{"compound": "InCo₂Hf", "space_group": "No. 225", "method": "SevenNet-l3i5 (machine-learned potential)", "remark": "without LO-TO splitting", "highest phonon wavenumber at q = 0 (without LO–TO splitting) [cm^-1]": 185}
{"compound": "Ta₂Si (ditantalum silicide)", "space_group": "No. 140", "system": "-1.2% axial strain in the [100] direction", "method": "r²SCAN", "density of states N(E) averaged over approximately E_F ± 0.2 eV [states/eV per atom]": 0.498, "strain energy per atom [meV per atom]": 1.857, "tension-positive uniaxial stress [GPa]": -3.013}
{"compound": "In2Al2PSbAs2", "space_group": "Pm", "method": "PBEsol", "remark": "doubtful", "hole effective mass (harmonic mean over directions) [m₀]": 0.125}
{"compound": "GaB₂As₂Sb", "space_group": "No. 44", "method": "HSE06", "density of states N(E) averaged over approximately E_F ± 0.2 eV [states/eV per atom]": 0.030}
{"compound": "SiBr₄ (silicon tetrabromide)", "space_group": "No. 121", "system": "4 GPa", "method": "r2SCAN+D3(BJ)", "remark": "without LO-TO splitting", "highest phonon wavenumber at q = 0 (without LO–TO splitting) [cm^-1]": 487}
{"compound": "In₂MgGeN₄", "space_group": "No. 121", "system": "biaxial ε_∥ = -0.5%, (100) plane", "method": "r²SCAN", "lowest zone-centre optic mode frequency (negative when imaginary) [cm^-1]": 143.1}
{"compound": "ThK₂Br₆", "space_group": "No. 162", "system": "+1% axial strain in the [11-20] direction", "method": "r2SCAN+D3(BJ)", "remark": "without LO-TO splitting", "highest phonon wavenumber at q = 0 (without LO–TO splitting) [cm^-1]": 177}
{"compound": "Rh₂LiGe", "space_group": "No. 71", "method": "TM", "density of states N(E) averaged over approximately E_F ± 0.4 eV [states/eV per atom]": 0.273}
{"compound": "GaIn₂Te₂Se", "space_group": "No. 164", "system": "biaxial ε_∥ = +1.5%, (11-20) plane", "method": "SevenNet-0 (machine-learned potential)", "strain energy per atom [meV per atom]": 2.297, "average in-plane stress (tensile positive) [GPa]": 0.777}
{"compound": "Sr2AlBiO6", "space_group": "I4/m", "method": "r²SCAN", "effective mass of electrons [m₀]": 0.38}
{"compound": "Pt₃Nb", "space_group": "No. 123", "method": "PET-OMAD-S (machine-learned potential)", "enthalpy of formation [eV atom⁻¹]": -0.43}
{"compound": "CaBi2", "space_group": "Cmcm", "method": "HSE06", "density of states N(E) averaged over approximately E_F ± 0.2 eV [states/eV per atom]": 0.285}
{"compound": "MgHgSi2Sb4", "space_group": "I-4", "method": "PBEsol", "volume per atom [Å3/atom]": 29.8}
{"compound": "Al₃VZr₂", "space_group": "No. 166", "system": "-1.2% axial strain in the [0001] direction", "method": "LDA", "net magnetic moment μ [Bohr magnetons per atom]": 0.00}
{"compound": "Mg2CdZn3Se6", "space_group": "P3m1", "method": "PBEsol", "hole effective mass (harmonic mean over directions) [m₀]": 0.412, "Voigt–Reuss–Hill shear modulus [GPa]": 18.91, "modulus of elasticity (Hill average) [GPa]": 50.92, "c11 [GPa]": 81.66, "c12 [GPa]": 43.26}
{"compound": "BiYLi₂Te₄", "space_group": "No. 10", "method": "PET-MAD-S 1.6 (machine-learned potential)", "remark": "without LO-TO splitting", "highest phonon wavenumber at q = 0 (without LO–TO splitting) [cm^-1]": 201}